Simulation summary

crystal; symmetry; system; functional; theoretical direct gap Eg,dir [eV]
Ba2HfPbO6; No. 87; -; AM05; 2.252
Pb2LaNbO6; No. 25; -3% uniaxial strain along [001]; PBE0@PBE; 3.846